Computed values

Cs2 O3 Sn2 (Pnma, #62) / r2SCAN+rVV10 / average electron effective mass 1.90 mₑ
Cu2 Ge1 K2 S4 (P2/c, #13) / r2SCAN / average electron effective mass 0.48 mₑ
O9 P3 Pd1 (P-1, #2) / r2SCAN / average electron effective mass 18.00 mₑ
Mg(IO3)2·4H2O (P2_1/c, #14) / r2SCAN+rVV10 / average electron effective mass 2.50 mₑ
Ag1 Br6 K1 V1 (C2, #5) / r2SCAN+U+rVV10 / average electron effective mass 11.00 mₑ
CsKCl6 (P2/m) / r2SCAN+rVV10 / average electron effective mass 2.20 mₑ
Ag2 Cs2 Np1 Se4 (C2/m, #12) / r2SCAN+rVV10 / average electron effective mass 6.40 mₑ
F6 Hf1 K1 Tl1 (P-31c, #163) / r2SCAN / average electron effective mass 0.90 mₑ
Pr3GeO5(PO4) (P21/c) / r2SCAN / average electron effective mass 1.00 mₑ
RaPoO3 (P21/m) / r2SCAN+rVV10 / average electron effective mass 1.40 mₑ
F11 Ni6 O1 (Amm2, #38) / r2SCAN+U / average electron effective mass 8.30 mₑ
K2NpI4Cl2 (C2/m) / r2SCAN+rVV10 / average electron effective mass 7.20 mₑ
Ca1 Cu2 O3 (Cmmm, #65) / r2SCAN / average electron effective mass 2.30 mₑ
Er1 O2 Te1 Y1 (P2_1/m, #11) / r2SCAN / average electron effective mass 0.65 mₑ
Cl1 La1 Po1 (P4/nmm, #129) / r2SCAN+rVV10 / average electron effective mass 0.46 mₑ
Ac1 Ba1 O6 Pu1 (P-31c, #163) / r2SCAN / average electron effective mass 13.00 mₑ